Simulation summary

| Formula | Space group | Case | Method | E_strain [meV atom⁻¹] | Average in-plane stress (tensile positive) [GPa] |
|---|---|---|---|---|---|
| Fe3CoNi8 | Pmmm | -3.6% (001) biaxial strain | MACE-MPA-0 (machine-learned potential) | 30.38 | -13.22 |
| Sn2S3Se | Pm | +3% biaxial strain in (100), no Poisson relaxation | PBE+D3(BJ) | 17.64 | 3.979 |